Calculated properties

crystal & symmetry & system & method & remark & result \\
\hline
α-quartz SiO2 & P3221 & P on Si's site next to interstitial O, in its lowest form at each charge & HSE06 & the supercell may bias an open shell's anisotropy; not checked against measurements & thermodynamic transition level ε(+1/0) relative to the valence band maximum at a hydrostatic volumetric strain of -1.5% 2.782 eV; thermodynamic transition level ε(+1/0) relative to the valence band maximum at a hydrostatic volumetric strain of +1.5% 2.787 eV; CTL (+1/0) referenced to the valence band edge, -2% in-plane biaxial strain on (001) 2.832 eV; CTL (+1/0) referenced to the valence band edge, +2% in-plane biaxial strain on (001) 2.754 eV; thermodynamic transition level (+1/0) relative to the valence band maximum, uniaxial stress along [100] giving -1% strain, energetically preferred orientation 2.795 eV; thermodynamic transition level (+1/0) relative to the valence band maximum, uniaxial stress along [100] giving +1% strain, energetically preferred orientation 2.768 eV \\
underdense amorphous InGaZnO$_4$ of density 5.53 g/cm³ & - & O atom (bonded to 1 In, 1 Ga and 1 Zn; 2.77 Å from the defect) at an O vacancy holding one H (charge -1; as H on metal; the missing O was bonded to 3 In and 1 Ga; nearest metals Zn at 1.4 Å, In at 1.8 Å, In at 2.3 Å, Ga at 3.0 Å and Ga at 3.5 Å) & r2SCAN & not checked against measurements; a learned potential made the glass; metals trap two of the electrons, and in HSE06 such forms are almost never as stable as charge +1; includes a lasting rearrangement of the glass; without the cell's charged background, about 0.2 eV higher per unit of positive charge; with the core hole its sign may differ & ΔE$_B$(O 1s, initial state) with respect to the pristine-film O average -0.43 eV; change in the atom's initial-state O 1s binding energy on introducing the defect 0.10 eV \\
gas-phase dissociation GeMe(OH)2⁺ → GeMe(OH) + OH⁺ & - & - & ωB97M-V//ωB97X-D3(BJ) & not checked against measurements & reaction energy for dissociation at 0 K 8.73 eV \\
EtSH adsorbed on bare α-MoO3(010) & - & coverage 0.77 per nm², intact & r2SCAN+rVV10 & the gap nearly closes, so it's sensitive to the cell and method & min. nonbonded d(H···O), H in adsorbate, O in surface 2.59 angstrom \\
gaseous MoO(OH)⁻ & - & triplet, anion of: hydroxooxomolybdenum & ωB97X-D3(BJ) & - & zero-point energy 0.401 eV \\
reaction CH3OH* → CH3* + OH* on Ir(111) precovered with 1.9 (EtCp) per nm² & - & surface cell area 1.61 nm² & r2SCAN+rVV10//rev-vdW-DF2 & not checked against measurements & ΔE$_{rxn}$ (species adsorbed separately) -0.22 eV \\
gas-phase dissociative electron attachment e⁻ + WF6(NMe3) → WF5(NMe3) + F⁻ & - & - & r2SCAN-D4//ωB97X-D3(BJ) & not checked against measurements & thermodynamic threshold energy at 0 K 0.93 eV \\
tetragonal (P42/nmc) ZrO2 with Cr on 6.25% of the cation sites and compensating vacancies on 1.56% of the O sites & - & stress-free, one quasi-random Zr30Cr2O63 cell & LDA & the same calculation in r2SCAN+rVV10 missed its lab check & ΔE relative to the polar Pca2_1 phase 11.3 meV per formula unit \\